First-principles data

MgSr2I6 (#12) | r²SCAN+rVV10 | hole mass (harmonic mean over directions): 0.798 m_e
AuRbH2 (#166) | TASK | hole mass (harmonic mean over directions): 1.242 m_e